Crystal  Space group  Method  Result
CdIn2O4  Imma  r2SCAN meta-GGA  calculated smallest valence-to-conduction band separation at the same k-point 0.66 eV
CaHfF6  Fm-3m  DD-r²SCANH with spin-orbit coupling  DD-r²SCANH direct–fundamental gap difference Eg,dir − Eg 0.00 eV
ThZnAs2  P3m1  HSE06 hybrid DFT  calculated smallest valence-to-conduction band separation at the same k-point 1.44 eV
K2NiSe2  Immm  r²SCAN+rVV10  ρ_calc 3.91 g/cm3; decomposition energy (negative if stable) -10 meV atom⁻¹; cohesive energy (E_coh) 3.40 eV per atom
Sr2RuH4  I4/mmm  r2SCAN meta-GGA  enthalpy of formation -0.53 eV per atom
KAu2  Fd-3m  DFT (PBE)  calculated electronic band gap 0.00 eV
ThTe2  P-3m1  r²SCAN+rVV10  enthalpy of formation -1.34 eV per atom
SnP2Se2S4  P1  rev-vdW-DF2  calculated electronic band gap 0.74 eV